Calculated properties

Calculations on trigonal Cd4HgSe5 in P3m1 ((0001) in-plane biaxial strain of +1.2%) with CHGNet 0.3.0 (machine-learned potential) yield an E_strained − E_unstrained of 1.464 meV/atom and an average in-plane stress (tensile positive) of 0.633 GPa.